Computed values

Q: What does ωB97M-V without VV10//ωB97X-D3(BJ) give for gaseous FeBr2 (name: iron dibromide) (remark: not checked against measurements)?
A: The static electronic polarizability (α_xx + α_yy + α_zz)/3 is 10.6 Å^3.